According to r²SCAN+rVV10, triclinic C14H17N5 (No. 2) has an enthalpy of formation of -0.1 eV atom⁻¹.
According to r²SCAN+rVV10, tetragonal Y8GeSb5 (No. 82) has an enthalpy of formation of -1.2 eV atom⁻¹.
According to r²SCAN+rVV10, monoclinic RbTl2InBr4 (No. 10) has an enthalpy of formation of -1.1 eV atom⁻¹.
According to r²SCAN, SrCo5P3 (Cmcm) has an enthalpy of formation of -0.6 eV atom⁻¹.
According to r²SCAN, cubic Ti2Ir6B (No. 225) has an enthalpy of formation of -0.8 eV atom⁻¹.
According to r²SCAN+rVV10, triclinic C16H11N5O7 (No. 2) has an enthalpy of formation of -0.1 eV atom⁻¹.
According to r²SCAN+rVV10, monoclinic C8H24Cl2N4 (No. 14) has an enthalpy of formation of -0.3 eV atom⁻¹.
At the r²SCAN level, Gd5O4(TeO3)2Cl3 (C2/m) shows an enthalpy of formation of -2.9 eV atom⁻¹.
At the r²SCAN level, tetragonal Er4Co3Ga16 (No. 123) shows an enthalpy of formation of -0.5 eV atom⁻¹.
According to r²SCAN, Mg3AlSn2 (Cmmm) has an enthalpy of formation of 0.0 eV atom⁻¹.
According to r²SCAN, EuAg5In (Pnma) has an enthalpy of formation of -0.2 eV atom⁻¹.
According to r²SCAN+rVV10, triclinic C10H8BCl2N2 (No. 2) has an enthalpy of formation of -0.2 eV atom⁻¹.
According to r²SCAN+U, triclinic SrCaCu(PO4)2 (No. 2) has an enthalpy of formation of -2.7 eV atom⁻¹.
At the r²SCAN+U level, monoclinic Y2CuFeO6 (No. 14) shows an enthalpy of formation of -2.6 eV atom⁻¹.
According to r²SCAN, rhombohedral Ag3ScCl6 (No. 148) has an enthalpy of formation of -1.4 eV atom⁻¹.
According to r²SCAN, NaZn(CO3)2 (R-3) has an enthalpy of formation of -1.5 eV atom⁻¹.
According to r²SCAN+U, rhombohedral MnHf(SO4)3 (No. 161) has an enthalpy of formation of -2.1 eV atom⁻¹.
At the r²SCAN level, orthorhombic Sc7Pt2Te2 (No. 44) shows an enthalpy of formation of -1.1 eV atom⁻¹.
According to r²SCAN, trigonal AcGaIrO6 (No. 149) has an enthalpy of formation of -2.0 eV atom⁻¹.
At the r²SCAN+rVV10 level, monoclinic Rb2TlInCl4 (No. 10) shows an enthalpy of formation of -1.7 eV atom⁻¹.
According to r²SCAN, tetragonal Y2AgGe2 (No. 127) has an enthalpy of formation of -0.8 eV atom⁻¹.
At the r²SCAN level, tetragonal Li2CoIn8 (No. 123) shows an enthalpy of formation of -0.1 eV atom⁻¹.
At the r²SCAN+rVV10 level, RuICl2 (Cmcm) shows an enthalpy of formation of -0.6 eV atom⁻¹.
At the r²SCAN+rVV10 level, triclinic C16H18Cl2N2O10Pd (No. 2) shows an enthalpy of formation of -0.5 eV atom⁻¹.
At the r²SCAN level, orthorhombic LaEu2B2N4 (No. 71) shows an enthalpy of formation of -1.3 eV atom⁻¹.
At the r²SCAN level, Pt8Cu2Ga (C2/m) shows an enthalpy of formation of -0.2 eV atom⁻¹.
At the r²SCAN+rVV10 level, tetragonal phosphorus(V) fluoride (No. 87) shows an enthalpy of formation of -2.7 eV atom⁻¹.
At the r²SCAN+rVV10 level, SiAsH (Pm) shows an enthalpy of formation of 0.0 eV atom⁻¹.
At the r²SCAN+rVV10 level, monoclinic Rb2KInBr6 (No. 14) shows an enthalpy of formation of -1.6 eV atom⁻¹.
At the r²SCAN level, orthorhombic Y3MgAu3In2 (No. 38) shows an enthalpy of formation of -0.8 eV atom⁻¹.
According to r²SCAN+rVV10, tetragonal K2RhBr2Cl4 (No. 139) has an enthalpy of formation of -1.4 eV atom⁻¹.
At the r²SCAN level, hexagonal Ir6Sn5B2 (No. 189) shows an enthalpy of formation of -0.3 eV atom⁻¹.